Simulation summary

formula, symmetry, system, theory, remark, result, experiment
Gd3RbNa2S6, #12, -, GGA-PBEsol, -, hole mass (harmonic mean over directions) 0.487 m_e; shear modulus (Hill average) 26.62 GPa; Young's modulus (Hill average) 66.74 GPa; largest spin moment on one atom 6.921 μB; Poisson's ratio (Hill average) 0.254; longitudinal speed of sound in a polycrystal 4.234 km/s, -
Cu2ZnGeSe2STe, #1, -, PET-MAD-S 1.6 (machine-learned potential), -, transverse speed of sound in a polycrystal 2.269 km/s; elastic Debye temperature 268.6 K, -
Ga2AlNP2, I-4m2, -3% uniaxial strain along [001], r²SCAN, -, volume 16.9 Å³/atom, -
chalcopyrite AgTlSe2, I-42d, -, TASK, -, computed band gap 0.00 eV, AgTlSe2 (phase not stated): band gap = 0.7 eV
Nb4VRu, #123, -, r²SCAN, -, volume 16.5 Å³/atom, -
TaMoIr10, #12, -, PBEsol+DMFT, -, largest lasting moment of a d shell in the paramagnet 0.049 μB; largest instantaneous moment of a d shell 1.747 μB; mass enhancement of the quasiparticles 1.010, -
TiAuAl, #216, cell parameters taken from HfAuAl, GW (G₀W₀@r2SCAN), -, computed smallest direct gap 1.299 eV, -
LiAgIn2Se4, I-4, -, GGA-PBEsol, doubtful, static dielectric constant 10.8, -